DFT results

compound & symmetry & case & method & remark & orbital contribution to the transverse MR ratio (3-axis avg., B·λ = 100 T·nm) [%] & orbital contribution to the transverse MR ratio (3-axis avg., B·λ = 1000 T·nm) [%] & longitudinal orbital MR ratio [ρ(B) − ρ(0)]/ρ(0) at Bℓ = 100 T nm, three-axis mean [%] & longitudinal orbital MR ratio [ρ(B) − ρ(0)]/ρ(0) at Bℓ = 1000 T nm, three-axis mean [%] \\
\hline
LuCuSb2 & No. 129 & DFT-r2SCAN optimised crystal structure & r²SCAN + SOC + Boltzmann transport with a constant mean free path & not checked against measurements & 2.2 & 56 & 1.3 & 28 \\
Zr5Sn3Si & No. 193 & DFT-r2SCAN optimised crystal structure & r²SCAN + Boltzmann transport with a constant mean free path & not checked against measurements & 4.0 & 79 & 1.9 & 24 \\
LuPtGe & Pnma & r2SCAN structure, axes b < a < c & PBEsol + Boltzmann transport with a constant mean free path & not checked against measurements & 2.2 & 48 & 1.3 & 24 \\
CaNiGa2 & No. 63 & r2SCAN cell and atomic positions, with b > c > a & r²SCAN + Boltzmann transport with a constant mean free path & not checked against measurements & 1.9 & 42 & 0.48 & 12 \\